{"compound": "CsCl-type LuHg", "space_group": "Pm-3m", "method": "r²SCAN", "minimum over directions of the r2SCAN phonon-limited resistivity ρ at 300 K [μΩ cm]": 20.25, "maximum-to-minimum directional resistivity ratio from the r²SCAN functional": 1, "Ziman resistivity ρe-ph at T = 77 K [μΩ cm]": 4.58, "r2SCAN relative temperature coefficient of the electron-phonon resistivity, d(ln ρ)/dT, at 300 K [% per K]": 0.34, "r2SCAN Drude scattering time τ at 300 K [fs]": 7.9, "plasma energy ħω_p (r2SCAN) [eV]": 5.53}